[r²SCAN] orthorhombic Ti₂ZnB₂ [Cmmm]: Ti 3d orbital occupancy per atom = 3.0, EF-referenced center of mass of the occupied Ti 3d partial DOS = -2.05 eV, Zn 3d orbital occupancy per atom = 9.9, EF-referenced center of mass of the occupied Zn 3d partial DOS = -7.33 eV, B 2p orbital occupancy per atom = 2.7, EF-referenced center of mass of the occupied B 2p partial DOS = -4.09 eV
[HSE] hexagonal NiO₂ (nickel(IV) oxide) [P6₃mc]: computed bandgap = 2.52 eV